Computed values

With r2SCAN, we obtain for silicon at the [1-10] tilt Σ11 (332) symmetric coincidence-site-lattice grain boundary in FCC Cu (one impurity atom per 1.20 nm²) (remark: this method missed its lab check) a segregation energy from a substitutional site in bulk Cu (negative if bound) (most stable site) of -0.21 eV.

Calculations on Na at the coincidence interface of Cu(111) with N-terminated TiN(111) (one solute atom per 0.66 nm², matched at 4:3 surface cells, rotated by 30°, TiN strained by -2.4% and -2.4%) with r2SCAN (remark: not checked against measurements; an idealized interface, with no sites tried inside the TiN; the two sides sheared, so it depends on the coverage) yield a segregation energy from a substitutional site in bulk Cu (negative if bound) (most stable site) of -1.25 eV.

Calculations on Sc at the coincidence interface of Cu(111) with Ru(0001) (one solute atom per 0.72 nm², matched at 13:12 surface cells, rotated by 16.1°, Ru strained by -2.7% and -2.7%) with r2SCAN (remark: not checked against measurements; an idealized interface, with no sites tried inside the Ru) yield a segregation energy from a substitutional site in bulk Cu (negative if bound) (most stable site) of -0.70 eV.

Calculations on interfacial In at coincident Cu(111)/w-AlN(000-1) (N-terminated) (solute on the most compressed Cu site, one per 0.72 nm², 13:9 cell match, 13.9° rotation, AlN strain -2.2% and -2.2%) with r2SCAN (remark: not checked against measurements; an idealized interface, with no sites tried inside the AlN; the cell's two interfaces act on each other across the thin layer) yield a segregation energy from a substitutional site in bulk Cu (negative if bound) of -0.84 eV.